Calculated properties

Crystal; Symmetry; System; Functional; Average nearest-neighbor outward relaxation at the defect site [Å]; Maximum atomic displacement in the host lattice [Å]
SiAl7; P4/mmm; neutral Al-on-Si antisite (AlSi), cell size N_atoms = 32; DFT (PBEsol); 0.017; 0.035
In2GaAlO6; P-6m2; neutral Al-on-In antisite, 30-atom cell; DFT (PBEsol); -0.182; 0.185
Ta2Nb3N5; P-6m2; neutral Nb vacancy (site 1 of 2), 40-atom cell; DFT (PBEsol); 0.077; 0.154
BiCrO3; R32; neutral O vacancy (6-fold site), 30-atom cell; DFT (PBE); -0.093; 0.313